Within HSE06 on r²SCAN geometries, a Zn atom (bonded to 4 O at 1.90 to 2.01 Å) (the higher in coupling of 2 such) in non-crystalline Ga-Zn oxide of metal composition Ga:Zn = 1:5 (pristine, quenched model 2) (remark: such values missed their lab check; a learned potential made the glass) is found to have a ⁶⁷Zn quadrupolar coupling constant C_Q of -13.1 MHz.

Within scalar-relativistic Hartree-Fock, a pair of neutral Y and La atoms in vacuum (lowest state found, referenced to the free atoms) (remark: not checked against measurements) is found to have a pair potential V(r) at r = 1.4 Å of 63.20 eV, a pair potential V(r) at r = 1.5 Å of 43.74 eV, a pair potential V(r) at r = 1.6 Å of 30.41 eV, a pair potential V(r) at r = 1.8 Å of 14.70 eV, a pair potential V(r) at r = 2 Å of 6.941 eV and a pair potential V(r) at r = 2.2 Å of 3.100 eV.

Within DFT-PBEsol, anatase TiO2 ((112) film at -3% biaxial strain, space group C2/c, the ideal anatase cell's axes a ≤ b, single domain at 0 K and fixed strain) (remark: the same calculation in r2SCAN+rVV10 missed its lab check) is found to have a relative permittivity normal to the film between −1 and +1 MV/cm of 62.0, a change in out-of-plane polarization from 0 to 1 MV/cm of 5.40 μC cm⁻² and an energy stored per unit volume at a through-thickness field of 1 MV/cm of 2.69 J/cm³.

Within PBE0-D3(BJ)/SMD//B3LYP-D4, the aqueous cleavage of the As-O bond of As(OH)2-OAs(OH)2 (a cluster model of the native oxide of a III-V compound of As) by OH⁻ (3 additional explicit water molecules, 1 M etchant, associative mechanism) (remark: this method missed its lab check; the change with temperature is unreliable) is found to have a log10(k_Eyring/s⁻¹) per bond at 80 °C with 1 mol/L etchant of 3.9.

4-atom Ta nucleus on an Al(111) substrate (most favorable adsorption geometry found, cluster unreacted with the surface) was studied in r²SCAN+rVV10 in VASP (remark: this method missed its lab check; rests on an intact structure that is metastable against reacting with the surface), where its cohesive energy per atom of the adsorbed cluster, including its bonding to the surface, vs. free atoms (positive = bound) equals 6.14 eV.

Within PBE0-D3(BJ)//ωB97X-D3(BJ), the gas-phase dissociative ionization e⁻ + ZnEt(OSiMe3) → Zn(OSiMe3)⁺ (rearranged) + C2H5 + 2 e⁻ (remark: not checked against measurements) is found to have a 0 K thermochemical limit for the reaction of 8.98 eV.

Ru(0001), with a quarter layer of O in hcp hollows (2×2), after adsorbing 7.9 Cl per nm² (1.01 nm² cell) was studied in r²SCAN+rVV10, where its initial mean Bader charge of surface Ru later bonded to 1 added Cl equals 0.18 e, its mean net atomic charge (Bader) after modification, surface Ru with 1 added Cl neighbours equals 0.38 e, its average intact back-bond distance to O and Ru prior to modification, for surface Ru subsequently coordinated by 1 added Cl equals 2.615 Å and its post-modification mean length of intact back-bonds to O and Ru at surface Ru sites with 1 added Cl equals 2.610 Å.

the gas-phase reaction Al(CH3CH(CH3)O)(CH3)2 + Si(O)(OSiH3)3 → Al(CH3C(CH3)O)(CH3)2 + Si(OH)(OSiH3)3 (second reactant: a molecular model of a non-bridging oxygen, which is an Si-O radical; surface modeled: silica) was studied in ωB97X-D3(BJ), where its length of the reacting C–H bond in the first reactant equals 1.11 Å, its Mayer bond index for the C-H bond that reacts in the first reactant equals 0.92, its Hirshfeld charge of Al in the first reactant equals 0.61 e and its Hirshfeld (stockholder) charge on the carbon atom at the site of reaction in the first reactant equals 0.03 e.

Within HSE06 ΔSCF on r²SCAN geometries, an O atom (neighbours Ga at 1.86 Å (which has 4 O), Ga at 1.98 Å (5 O), In at 2.23 Å (5 O), In at 2.26 Å (5 O); 2.31 Å from the defect) at an O vacancy holding one H (charge +1; as H on metal; the missing O was bonded to 3 In; nearest metals In at 1.9 Å, In at 2.2 Å, In at 2.3 Å, Ga at 2.9 Å and Ga at 3.5 Å) in amorphous InGaZnO4 generated with a cooling rate of 3 K/ps (remark: not checked against measurements; a learned potential made the glass; without the cell's charged background, about 0.2 eV higher per unit of positive charge) is found to have an oxygen 1s core-level binding energy minus its mean value in the film without defects of 0.56 eV.

The band of the Si-O stretch of OH bonded to Si (mixed with the motion of the slab's own bonds; 2 modes per cell) on SiO2 (amorphous, dried, strained and exposed Si sites, 1.4 free OH/nm²) (A_cell = 1.5 nm²) was studied in r²SCAN+rVV10 (remark: one small patch, and a learned potential made the glass), where its average length of the bonds undergoing the stretching vibration equals 1.619 Å, its longitudinal Cartesian force constant between the bonded atoms equals 28.5 eV/Å² and its relative contribution of the named vibration to the band equals 64 %.

One He atom in non-crystalline ZrO2 (single-cell bottleneck in a ring containing 4 zirconium and 4 oxygen atoms, center-to-nearest-atom distance 1.54 Å in the pristine glass, closest approach 1.93 Å between He and O, evaluated at the transition state) was studied in r²SCAN+rVV10 (remark: a learned potential made the glass; bonds of the glass change), where its guest harm. vib. freq. (highest, glass fixed) equals 940 cm⁻¹ and its 2nd highest harmonic frequency of the guest (host atoms fixed) equals 670 cm⁻¹.

the contact between (111)-oriented fcc Rh and (110)-oriented CsCl-type IrAl (bottom-up layer order, 10:5 surface-cell ratio, up to 2.7% applied strain, close-packed rows parallel) was studied in LAK + Landauer transport (remark: the same calculation in r2SCAN missed its lab check on sharp joins of pure metals; an idealized interface), where its specific resistance equals 5.61 fΩ m², its electron reflection coefficient R (mean), bottom Rh side incidence equals 94.1 %, its mean R for electrons entering the interface from the upper IrAl equals 53.9 % and its areal Landauer conductance equals 0.1319 ×10¹⁵ S/m².

the reaction Rh(acac)3* → Rh(CH3C(O)CC(CH3)O)(acac)2* + H* on Al/Rh-terminated RhAl(110) (acac: acetylacetonate) was studied in harmonic transition-state theory on RPBE//rev-vdW-DF2, where its reactive sticking coefficient at 300 °C (log10) equals -28.8.

an isolated pair of neutral He and Cl atoms (lowest electronic state found, head-on collision, by centre-of-mass energy) was studied in scalar-relativistic Hartree-Fock (remark: not checked against measurements), where its minimum internuclear distance at a collision energy of 1 eV equals 1.790 Å, its minimum internuclear distance at a collision energy of 3 eV equals 1.459 Å, its minimum internuclear distance at a collision energy of 10 eV equals 1.077 Å, its minimum internuclear distance at a collision energy of 30 eV equals 0.766 Å, its minimum internuclear distance at a collision energy of 100 eV equals 0.533 Å and its minimum internuclear distance at a collision energy of 300 eV equals 0.3505 Å.

Within r²SCAN + T-matrix and Boltzmann transport, the As interstitial (As_{i}) in bixbyite indium oxide (charge state +3, free-carrier scattering neglected) (remark: this method missed its lab check on dopants that give free carriers; the defect's scattering is probably a little low; rough, as an atom is too loosely held to be harmonic) is found to have a threshold defect concentration (10% decrease in lattice thermal conductivity κ_lat, 300 K) of 2.8e+18 cm⁻³ and a threshold defect concentration (50% decrease in lattice thermal conductivity κ_lat, 300 K) of 4.9e+19 cm⁻³.

Within DFT-r2SCAN, wurtzite Al0.67Sc0.33N doped with 8.33% Y on the cation sites ((0001) layer biaxially strained by +1%, one Al28Sc16Y4N48 quasirandom cell, no configurational averaging) (remark: not checked against measurements) is found to have a lattice parameter a of 3.362 Å and a c of 4.974 Å.